Simulation summary

Calculations on the reaction Si(OH)(OtBu)3 → Si(OH)(OtBu)2* + OtBu* (Si(OH)(OtBu)3 = tris(tert-butoxy)(hydroxy)silane) at a full inhibitor layer of aniline (bound by aniline → C6H6N* + ½ H2; 2.6 per nm²), less one molecule per cell, on clean (110) surface of molybdenum (1.54 nm² cell, gas at 10 Pa) with transition-state theory on optB88-vdW//r2SCAN+rVV10 (remark: not checked against measurements; the product can fall back, so it assumes a further step that takes 1 s; with estimated vibrations) yield a common logarithm of the net per-site reaction rate in s⁻¹ at 150 °C, competition from other reactions ignored of -20.3, a common logarithm of the net per-site reaction rate in s⁻¹ at 250 °C, competition from other reactions ignored of -16.8 and a common logarithm of the net per-site reaction rate in s⁻¹ at 350 °C, competition from other reactions ignored of -16.7.
With transition-state theory on optB88-vdW//r2SCAN+rVV10, we obtain for the reaction MoO2Cl2 → MoO2Cl* + Cl* at a full inhibitor layer of butanoic acid (bound by nPrCOOH → C4H7O2* + ½ H2; 5.6 per nm²) on bare TiN(100) surface (1.78 nm² cell, gas at 10 Pa) (remark: not checked against measurements; from a constrained structure, not a true saddle; its electronic state is in doubt; the adsorbed precursor is ionized, so this holds only at about one per cell; the final products' energy is unknown; with estimated vibrations) a common logarithm of the net per-site reaction rate in s⁻¹ at 250 °C, competition from other reactions ignored of -25.9, a common logarithm of the net per-site reaction rate in s⁻¹ at 400 °C, competition from other reactions ignored of -20.6 and a common logarithm of the net per-site reaction rate in s⁻¹ at 550 °C, competition from other reactions ignored of -17.2.
With transition-state theory on HSE06-D3(BJ)//r2SCAN+rVV10, we obtain for the reaction O-H* + MoCp2H2 → O-MoH(C5H5)2* + H2 (MoCp2H2 = bis(cyclopentadienyl)dihydridomolybdenum) on amorphous HfO2 with 6.7 OH per nm² (1.19 nm² cell, gas at 10 Pa) (remark: r2SCAN+rVV10 missed its lab check on sticking probabilities; one patch of a glass that a learned potential made; with estimated vibrations) a common logarithm of the net per-site reaction rate in s⁻¹ at 150 °C, competition from other reactions ignored of -14.3, a common logarithm of the net per-site reaction rate in s⁻¹ at 250 °C, competition from other reactions ignored of -9.0, a common logarithm of the net per-site reaction rate in s⁻¹ at 350 °C, competition from other reactions ignored of -6.5 and a common logarithm of the net per-site reaction rate in s⁻¹ at 450 °C, competition from other reactions ignored of -5.6.
Calculations on the reaction HfCp(NMe2)3 → Hf(C5H5)(NMe2)2* + NMe2* (HfCp(NMe2)3 = (cyclopentadienyl)tris(dimethylamido)hafnium) at a full inhibitor layer of butanoic acid (bound by nPrCOOH → C4H7O2* + ½ H2; 6.1 per nm²), less one molecule per cell, on clean (111) surface of copper (1.48 nm² cell, gas at 10 Pa) with transition-state theory on optB88-vdW//r2SCAN+rVV10 (remark: not checked against measurements; a higher saddle may lie on the way; a surface atom is drawn up, over an unknown barrier; an unconfirmed saddle; the product can fall back, so it assumes a further step that takes 1 s; with estimated vibrations) yield a common logarithm of the net per-site reaction rate in s⁻¹ at 150 °C, competition from other reactions ignored of -42.2, a common logarithm of the net per-site reaction rate in s⁻¹ at 250 °C, competition from other reactions ignored of -37.5 and a common logarithm of the net per-site reaction rate in s⁻¹ at 350 °C, competition from other reactions ignored of -34.2.
Calculations on the reaction O-H* + Ru(tmm)(CO)3 → O-Ru(CO)3(tmm·H)* (Ru(tmm)(CO)3 = tricarbonyl(trimethylenemethane)ruthenium) at a full inhibitor layer of benzoic acid (bound by PhCOOH + OH* → C7H5O2* + H2O; 3.4 per nm²), less one molecule per cell, on non-crystalline SiO2 with 4.1 surface OH groups per square nanometer (1.45 nm² cell, gas at 10 Pa) with transition-state theory on HSE06-D3(BJ)//r2SCAN+rVV10 (remark: not checked against measurements; one patch of a glass that a learned potential made; the product can fall back, so it assumes a further step that takes 1 s; the slab has a lower form; with estimated vibrations) yield a common logarithm of the net per-site reaction rate in s⁻¹ at 150 °C, competition from other reactions ignored of -23.8, a common logarithm of the net per-site reaction rate in s⁻¹ at 250 °C, competition from other reactions ignored of -22.0 and a common logarithm of the net per-site reaction rate in s⁻¹ at 350 °C, competition from other reactions ignored of -20.8.
With transition-state theory on optB88-vdW//r2SCAN+rVV10, we obtain for the reaction [C4H9S]* + Zr(NMe2)4 → NMe2* + [C4H9S]Zr(NMe2)3 (Zr(NMe2)4 = tetrakis(dimethylamido)zirconium) at a full inhibitor layer of butanethiol (bound by BuSH + OH* → C4H9S* + H2O; 3.0 per nm²), less one molecule per cell, on m-ZrO2(-111) hydroxylated with 4.5 bridging OH nm⁻² (1.33 nm² cell, gas at 10 Pa) (remark: not checked against measurements; no saddle was found; the adsorbed product is only the whole precursor, with a bridging ligand; the products lie above the transition state; with estimated vibrations) a common logarithm of the net per-site reaction rate in s⁻¹ at 150 °C, competition from other reactions ignored of -3.0, a common logarithm of the net per-site reaction rate in s⁻¹ at 250 °C, competition from other reactions ignored of -1.7 and a common logarithm of the net per-site reaction rate in s⁻¹ at 350 °C, competition from other reactions ignored of -0.9.
With transition-state theory on ωB97M-V//r2SCAN+rVV10, we obtain for the reaction N-H* + Hf(NEtMe)4 → N-Hf(NEtMe)3* + HNEtMe (Hf(NEtMe)4 = tetrakis(ethylmethylamido)hafnium) on a-Si3N4 (F: 4.3 nm⁻², NH: 4.3 nm⁻²) (1.16 nm² cell, gas at 10 Pa) (remark: r2SCAN+rVV10 missed its lab check on sticking probabilities; crowded by its periodic images; its edge-sharing tetrahedra may be unusually reactive; one patch of a glass that a learned potential made; the slab has a lower form; with estimated vibrations) a common logarithm of the net per-site reaction rate in s⁻¹ at 150 °C, competition from other reactions ignored of 3.5, a common logarithm of the net per-site reaction rate in s⁻¹ at 250 °C, competition from other reactions ignored of 2.1, a common logarithm of the net per-site reaction rate in s⁻¹ at 350 °C, competition from other reactions ignored of 1.1 and a common logarithm of the net per-site reaction rate in s⁻¹ at 450 °C, competition from other reactions ignored of 0.4.
Calculations on the reaction Hf(NMe2)4 → C8H23HfN4* + H* (by C-H scission; Hf(NMe2)4 = tetrakis(dimethylamido)hafnium) on clean (010) surface of orthorhombic NiSi (Pnma, b < a and b < c) (1.13 nm² cell, gas at 10 Pa) with transition-state theory on optB88-vdW//r2SCAN+rVV10 (remark: r2SCAN+rVV10 missed its lab check on sticking probabilities; assumes that the H is carried off; crowded by its periodic images; the slab has a lower form; with estimated vibrations) yield a common logarithm of the net per-site reaction rate in s⁻¹ at 150 °C, competition from other reactions ignored of -4.7, a common logarithm of the net per-site reaction rate in s⁻¹ at 250 °C, competition from other reactions ignored of -1.4, a common logarithm of the net per-site reaction rate in s⁻¹ at 350 °C, competition from other reactions ignored of 0.8 and a common logarithm of the net per-site reaction rate in s⁻¹ at 450 °C, competition from other reactions ignored of 2.2.
With transition-state theory on rev-vdW-DF2//r2SCAN+rVV10, we obtain for the reaction Ru(tmm)(CO)3 → Ru(tmm)(CO)2* + CO (Ru(tmm)(CO)3 = tricarbonyl(trimethylenemethane)ruthenium) on Si(110), with one H on each top Si atom (1.25 nm² cell, gas at 10 Pa) (remark: this method missed its lab check on sticking probabilities) a common logarithm of the net per-site reaction rate in s⁻¹ at 150 °C, competition from other reactions ignored of -17.4, a common logarithm of the net per-site reaction rate in s⁻¹ at 250 °C, competition from other reactions ignored of -14.0, a common logarithm of the net per-site reaction rate in s⁻¹ at 350 °C, competition from other reactions ignored of -11.7 and a common logarithm of the net per-site reaction rate in s⁻¹ at 450 °C, competition from other reactions ignored of -10.0.
Calculations on the reaction HfI4 → HfI4* (between the inhibitors) at a full inhibitor layer of 3-hexyne (bound by hexyne → C6H9* + ½ H2; 3.2 per nm²), less one molecule per cell, on bare Ru(0001) (1.57 nm² cell, gas at 10 Pa) with transition-state theory on optB88-vdW//r2SCAN+rVV10 (remark: not checked against measurements; from a constrained structure, not a true saddle; the inhibitors move aside, over an unknown barrier; the top may be a constrained point on the way into the layer; with estimated vibrations) yield a common logarithm of the net per-site reaction rate in s⁻¹ at 150 °C, competition from other reactions ignored of 0.0, a common logarithm of the net per-site reaction rate in s⁻¹ at 250 °C, competition from other reactions ignored of -0.3 and a common logarithm of the net per-site reaction rate in s⁻¹ at 350 °C, competition from other reactions ignored of -0.4.
With transition-state theory on rev-vdW-DF2//r2SCAN+rVV10, we obtain for the reaction Hf(NMe2)4 → C8H23HfN4* + H* (by C-H scission; Hf(NMe2)4 = tetrakis(dimethylamido)hafnium) at a full inhibitor layer of butanethiol (bound by BuSH → C4H9S* + H*; 2.5 per nm²) on bare TiC(100) surface (1.21 nm² cell, gas at 10 Pa) (remark: not checked against measurements; an unconfirmed saddle; the product can fall back, so it assumes a further step that takes 1 s; with estimated vibrations) a common logarithm of the net per-site reaction rate in s⁻¹ at 150 °C, competition from other reactions ignored of -21.4, a common logarithm of the net per-site reaction rate in s⁻¹ at 250 °C, competition from other reactions ignored of -20.9 and a common logarithm of the net per-site reaction rate in s⁻¹ at 350 °C, competition from other reactions ignored of -20.5.
Calculations on the reaction Si-H* + MoO2Cl2 → Si-(MoO2Cl2·H)* on Si0.5Ge0.5(100)-(2×1), with one H on each dimer atom (1.22 nm² cell, gas at 10 Pa) with transition-state theory on rev-vdW-DF2//r2SCAN+rVV10 (remark: this method missed its lab check on sticking probabilities; one random arrangement of the alloy; the product can fall back, so it assumes a further step that takes 1 s; with estimated vibrations) yield a common logarithm of the net per-site reaction rate in s⁻¹ at 150 °C, competition from other reactions ignored of -7.4, a common logarithm of the net per-site reaction rate in s⁻¹ at 250 °C, competition from other reactions ignored of -8.6, a common logarithm of the net per-site reaction rate in s⁻¹ at 350 °C, competition from other reactions ignored of -9.3 and a common logarithm of the net per-site reaction rate in s⁻¹ at 450 °C, competition from other reactions ignored of -9.9.